Computed values

Formula, Space group, Functional, Hole polaron mass [m_e]
tetragonal BaSm2PtO5, P4/mbm, r²SCAN, 8.1
monoclinic Mg2Sn2AsP3, C2, r2SCAN+rVV10 and r2SCAN, 0.53
BeSnN2, I-42d, r²SCAN, 1.1
MgGa2Te2Se2, C2, r2SCAN+rVV10 and r2SCAN, 0.51
tetragonal SnGeSi2, I-42d, r²SCAN, 0.27
trigonal Mg2ZnAs2, P3m1, r²SCAN, 0.42
orthorhombic BaZnSnS4, Fdd2, r2SCAN+rVV10 and r2SCAN, 2.5
tetragonal CuAuGa2Te4, I-4, r2SCAN+rVV10 and r2SCAN, 0.39
triclinic AgC2N2H4S, P-1, r2SCAN+rVV10 and r2SCAN, 5.4
monoclinic DyTaO4, C2/c, r²SCAN, 7.1
monoclinic Cu2SiTe3, Cc, r2SCAN+rVV10 and r2SCAN, 0.23
monoclinic LuYO2(O2), Cm, r²SCAN, 6.8
rhombohedral Al3RhS6, R-3, r²SCAN, 3.3
tetragonal Ce(IO3)4, P4_2/n, r2SCAN+rVV10 and r2SCAN, 11
trigonal Sr2Zn2O2SeS, P3m1, r²SCAN, 1.9
tetragonal ZrP2S6, P4_2/m, r²SCAN, 1.5